First-principles data

Task: estimate the HSE06 hybrid DFT result for the (001) surface of AmI2 (P21/c) (7.6 Å film).
Answer: net spin moment 2.3 μB per atom

Task: estimate the DFT (PBEsol) result for a film, in (100) orientation, of Co-Pt-Ni compound CoPt2Ni (~9 Å thick ({110} of the parent tetragonal lattice)).
Answer: net spin moment 0.8 μB per atom

Task: estimate the r²SCAN+rVV10 result for cubic K2MnH6 (potassium manganese hydride) (Fm-3m).
Answer: net spin moment 0.3 μB per atom

Q: What does PBEsol+SOC give for the (11-20) trigonal AsCoO6Sr surface (P312) (4.9 Å thin film)?
A: The net spin moment is 0.2 μB per atom.

Task: estimate the BEEF-vdW result for tetragonal Ir-Rh-Co-Al compound IrRhCo2Al4 (P4/mmm).
Answer: net spin moment 0.1 μB per atom

Q: What does HISS give for a film, in (010) orientation, of Fe2O7PV (film thickness ca. 8 Å, Miller–Bravais indices {11-20} in the underlying hexagonal lattice)?
A: The net spin moment is 0.7 μB per atom.

Task: estimate the r2SCAN meta-GGA result for the (100) tetragonal Fe-Co-Ni compound FeCo5Ni2 surface (I4/mmm) (8.7 Å thin film).
Answer: net spin moment 1.7 μB per atom

Q: What does DFT (PBEsol) give for the (11-20) surface of RbCrSe2 (P-3m1) (3.8 Å film)?
A: The net spin moment is 0.8 μB per atom.

Q: What does DFT (PBEsol) give for a (11-20)-oriented surface of rhombohedral PtNiF2 (platinum nickel fluoride) (R-3m) (7.0 Å thin film)?
A: The net spin moment is 0.7 μB per atom.

Q: What does PBEsol+SOC give for the (10-10) surface of KFeMo2O8 (P-3m1) (9.8 Å film)?
A: The net spin moment is 0.4 μB per atom.

Q: What does HSE06 hybrid DFT give for a (100)-oriented surface of tetragonal RbMnSe2 (rubidium manganese selenide) (I-4m2) (5.9 Å thin film)?
A: The net spin moment is 1.0 μB per atom.

Task: estimate the HISS result for a (100)-oriented surface of tetragonal LaCoNiAs2 (lanthanum cobalt nickel arsenide) (I-4m2) (8.1 Å thin film).
Answer: net spin moment 0.3 μB per atom